Within r2SCAN+rVV10, the (111) Cr1 Rh3 surface [Pm-3m, cubic] (8.6 Å thick film) is found to have a surface energy of 2.55 J/m².
The (100) surface of MoNi8 [I4/mmm] (14.9 Å film) was studied in MACE-MPA-0 (machine-learned potential), where its surface energy equals 2.70 J/m².
the (100) Ag2 Al4 Ni1 surface [I4mm, tetragonal] (5.7 Å thick film) was studied in HSEsol (remark: doubtful: it includes the strain energy of another functional's geometry), where its surface energy equals 1.07 J/m².
the (100) Ag4 Cu3 surface [I4mm, tetragonal] (5.6 Å thick film) was studied in r²SCAN (remark: doubtful: the cells may differ in a second way, such as a distortion that only some of them made, so their differences needn't come from the stated change), where its surface energy equals 1.17 J/m².
the (10-10) Al1 La6 Sb2 surface [P-62m, hexagonal] (7.3 Å thick film) was studied in HSE (remark: doubtful: it includes the strain energy of another functional's geometry), where its surface energy equals 0.83 J/m².
Within r²SCAN, the (010) Ir1 O4 W1 surface [Cmmm, orthorhombic] (6.7 Å thick film) is found to have a surface energy of 1.23 J/m².
the (11-20) Ag2 Al2 Cu1 surface [R3m, rhombohedral] (8.6 Å thick film) was studied in EAM (force field), where its surface energy equals 1.17 J/m².
Within r²SCAN, the (010) face of yttrium(III) selenide (Y2Se3) [C2/c, monoclinic] (6.0 Å thick film) is found to have a surface energy of 0.52 J/m².
the (101) Cu2 Mo1 Pt3 surface [P4/mmm, tetragonal] (5.3 Å thick film) was studied in r2SCAN+SOC (remark: doubtful: it includes the strain energy of another functional's geometry), where its surface energy equals 2.00 J/m².
the (001) Hf2 O6 Ti1 surface [P42/mnm, tetragonal] (14.0 Å thick film) was studied in r²SCAN, where its surface energy equals 2.20 J/m².
The (0001) surface of Au2Sb [P63/mmc] (12.8 Å film) was studied in PET-OMat-S (machine-learned potential), where its surface energy equals 0.94 J/m².
Within PET-OMat-S (machine-learned potential), the (100) surface of orthorhombic CaVO3 [Pnma] (10.6 Å film) is found to have a surface energy of 0.93 J/m².
the (110) Pt3 Si4 Zr2 surface [Cmce, orthorhombic] (5.1 Å thick film) was studied in r²SCAN, where its surface energy equals 1.51 J/m².
the (100) Co2 Cu1 Ru1 surface [I-4m2, tetragonal] (3.5 Å thick film) was studied in HSE (remark: doubtful: it includes the strain energy of another functional's geometry), where its surface energy equals 2.06 J/m².
the (001) Al1 Ga2 In1 S6 surface [C2/c, monoclinic] (9.3 Å thick film) was studied in r²SCAN, where its surface energy equals 0.50 J/m².
the (11-20) Al3 As5 B1 Ga1 surface [R3m, rhombohedral] (7.8 Å thick film) was studied in MS-PBEl (remark: doubtful: it includes the strain energy of another functional's geometry), where its surface energy equals 0.56 J/m².
the (101) θ-Al2Cu surface [I4/mcm, tetragonal] (5.6 Å thick film) was studied in PET-OMat-S (machine-learned potential), where its surface energy equals 1.07 J/m².
the (001) Co1 Rh4 surface [C2/m, monoclinic] (5.6 Å thick film) was studied in r²SCAN, where its surface energy equals 2.35 J/m².
the (10-10) Ba2 Rh1 surface [P-3m1, trigonal] (15.4 Å thick film) was studied in GGA-PBEsol, where its surface energy equals 0.49 J/m².
Within r2SCAN+D3(BJ), the (010) surface of Cs2PdAuO4 [Amm2] (7.8 Å film) is found to have a surface energy of 0.27 J/m².
the (110) Nb1 Ru5 Ti4 surface [P4/mmm, tetragonal] (6.5 Å thick film) was studied in MACE-MPA-0 (machine-learned potential), where its surface energy equals 2.30 J/m².
Within r²SCAN, the (001) surface of rock-salt GaTe [Fm-3m] (8.7 Å film) is found to have a surface energy of 0.26 J/m².
the (010) C6 Nb2 Sc3 Ta1 surface [C2/m, monoclinic] (9.5 Å thick film) was studied in HSE (remark: doubtful: it includes the strain energy of another functional's geometry), where its surface energy equals 3.10 J/m².
the (010) Al1 Cu4 Ti2 W1 surface [P21/m, monoclinic] (6.7 Å thick film) was studied in r²SCAN, where its surface energy equals 2.12 J/m².
Within DFT-LDA, the (100) Bi1 Ca2 O1 Sb1 Sr2 surface [I4mm, tetragonal] (9.5 Å thick film) (remark: doubtful: it includes the strain energy of another functional's geometry) is found to have a surface energy of 1.04 J/m².
The (100) surface of Nb4Mo [I4/m] (10.9 Å film) was studied in HSE (remark: doubtful: it includes the strain energy of another functional's geometry), where its surface energy equals 2.77 J/m².
the (110) Pt1 Ta1 surface [P4/mmm, tetragonal] (9.9 Å thick film) was studied in DFT-LDA (remark: doubtful: it includes the strain energy of another functional's geometry), where its surface energy equals 3.25 J/m².
the (11-20) C4 Mo1 Nb1 Ti2 surface [R-3m, rhombohedral] (6.1 Å thick film) was studied in HISS (remark: doubtful: it includes the strain energy of another functional's geometry), where its surface energy equals 3.60 J/m².
Within r²SCAN, the (10-10) Mg1 Tl1 Y1 surface [P-62m, hexagonal] (19.4 Å thick film) is found to have a surface energy of 1.26 J/m².
Within GGA-PBEsol, the (110) Ni1 O4 Te1 surface [Imma, orthorhombic] (4.3 Å thick film) (remark: not the ground state) is found to have a surface energy of 0.70 J/m².
the (010) Al1 Ga2 P3 surface [Cc, monoclinic] (11.6 Å thick film) was studied in PET-MAD-S 1.6 (machine-learned potential), where its surface energy equals 0.95 J/m².
The (101) surface of Sc3Cu2 [P4/mmm] (12.6 Å film) was studied in PET-OMat-S (machine-learned potential), where its surface energy equals 1.31 J/m².